{"compound": "rhombohedral Ga2Al3P3As2", "space_group": "R3m, no. 160", "system": "(0001) biaxial strain, ε = -0.75%", "method": "DFT (PBE)", "hole effective mass m_h* harmonically averaged over directions [mₑ]": 0.236, "strain energy E_s [meV per atom]": 1.378, "direction-averaged in-plane stress σ_ip (positive for tension) [GPa]": -1.303}
{"compound": "Ti3Pt3Ge2Si", "space_group": "I-4m2", "system": "+3% biaxial strain in the (001) plane", "method": "DFT (PBE)", "hole effective mass m_h* harmonically averaged over directions [mₑ]": 0.664, "strain energy E_s [meV per atom]": 17.25, "direction-averaged in-plane stress σ_ip (positive for tension) [GPa]": 5.271}
{"compound": "PtSe2", "system": "2D slab", "method": "GFN1-xTB (tight binding)", "hole effective mass m_h* harmonically averaged over directions [mₑ]": 2.033}
{"compound": "Pb2CuTeO6", "space_group": "I4/m", "system": "+2% biaxial strain in the (001) plane, other dimensions held", "method": "PBE+U", "remark": "doubtful", "hole effective mass m_h* harmonically averaged over directions [mₑ]": 0.812}
{"compound": "Ba3SrNb2O9", "space_group": "P-3m1", "system": "+1.5% biaxial strain in the (0001) plane", "method": "DFT (PBE)", "remark": "doubtful", "hole effective mass m_h* harmonically averaged over directions [mₑ]": 1.756}
{"compound": "rhombohedral LuGa2AlS6", "space_group": "R3, no. 146", "method": "DFT (PBEsol)", "hole effective mass m_h* harmonically averaged over directions [mₑ]": 0.894}
{"compound": "orthorhombic ordered ZnS0.8Se0.2", "space_group": "Imm2, no. 44", "method": "TPSS", "hole effective mass m_h* harmonically averaged over directions [mₑ]": 0.395}
{"compound": "monoclinic HfO2", "space_group": "P21/c", "method": "DFT (PBE)", "hole effective mass m_h* harmonically averaged over directions [mₑ]": 2.381}